First-principles data

Crystal	Space group	System	Functional	Remark	Result
α-Al2O3	R-3c	interstitial Ta, charge -1, spin 1, about C1 symmetry, nucleus: Al with 4 O at 1.81 to 1.91 Å, 2.34 Å from the atom with the most spin	PBEsol on HSE06 geometries	this charge is never the stable one; the ground state is unsure	²⁷Al CQ -15.6 MHz; Voronoi atomic spin population ρ 0.051 electrons
wurtzite AlN	P63mc	Zr on Al's site, charge 0, spin 1/2, about Cs symmetry, nucleus: Al with 4 N at 1.87 to 1.92 Å, 3.01 Å from the atom with the most spin	DD-PBE0 on HSE06 geometries	-	²⁷Al CQ -2.64 MHz; Voronoi atomic spin population ρ 0.013 electrons
C	Fd-3m	Al on C's site next to S on C's site, charge 0, spin 1/2, about Cs symmetry, nucleus: Al with 6 C at 1.74 to 2.33 Å and 1 S at 2.01 Å, part of the defect, 2.01 Å from the atom with the most spin	PBEsol on HSE06 geometries	-	²⁷Al CQ 29.0 MHz; Voronoi atomic spin population ρ 0.006 electrons
3C-SiC	F-43m, no. 216	Al substituting for Si complexed with Al substituting for Si, 3C polytype, charge -1, spin 1/2, about C2v symmetry, nucleus: Al with 4 C at 1.96 to 2.01 Å, part of the defect, 2.01 Å from the atom with the most spin, mean of 2 alike	HSE06	-	²⁷Al CQ 8.78 MHz; EFG asymmetry (Vxx − Vyy)/Vzz 0.27; Voronoi atomic spin population ρ 0.032 electrons; site-projected net spin of s character (PAW sphere) -0.003 electrons; integrated p spin density inside the atomic PAW sphere 0.018 electrons; d-projected spin magnetization within the atom's PAW sphere 0.011 electrons
ZrHfO4	Pc, no. 7	Al substituting for Hf complexed with Ta substituting for Hf, polar orthorhombic phase, Hf and Zr in alternate (001) planes, charge -1, spin 1/2, about C1 symmetry, nucleus: Al with 6 O at 1.89 to 2.12 Å, part of the defect, 3.75 Å from the atom with the most spin	PBEsol on HSE06 geometries	-	²⁷Al CQ 2.55 MHz; Voronoi atomic spin population ρ 0.000 electrons
bixbyite In2O3	Ia-3, no. 206	Al substituting for In complexed with N substituting for O, charge +2, spin 1/2, on the In site with 6 O at a mean 2.19 Å, about C1 symmetry, nucleus: Al with 4 O at 1.85 to 1.96 Å and 1 N at 1.91 Å, part of the defect, 1.91 Å from the atom with the most spin	r2SCAN on HSE06 geometries	-	²⁷Al CQ -5.10 MHz; Voronoi atomic spin population ρ 0.000 electrons
beta-Ga2O3	C2/m, no. 12	Al substituting for Ga complexed with Ca substituting for Ga, charge +1, spin 1, on the Ga site with 6 O at a mean 2.00 Å and the Ga site with 6 O at a mean 2.00 Å, about C1 symmetry, nucleus: Al with 6 O at 1.88 to 1.96 Å, part of the defect, 5.24 Å from the atom with the most spin	DD-PBE0 on HSE06 geometries	-	²⁷Al CQ 3.22 MHz; Voronoi atomic spin population ρ -0.007 electrons
α-quartz SiO2	P3221, no. 154	Al substituting for Si complexed with the Li interstitial, charge -1, spin 1/2, about C1 symmetry, nucleus: Al with 4 O at 1.70 to 1.76 Å and 1 Li at 2.56 Å, part of the defect, 5.06 Å from the atom with the most spin	HSE06	this charge is never the stable one; the sign means little, as η is near 1	²⁷Al CQ 7.73 MHz; EFG asymmetry (Vxx − Vyy)/Vzz 0.94
monoclinic ZrO2	-	Al substituting for Zr complexed with La substituting for Zr, charge -1, spin 1/2, about C1 symmetry, nucleus: Al with 6 O at 1.86 to 2.16 Å, part of the defect, 1.88 Å from the atom with the most spin	PBEsol on HSE06 geometries	this charge is never the stable one	²⁷Al CQ -3.89 MHz; Voronoi atomic spin population ρ -0.003 electrons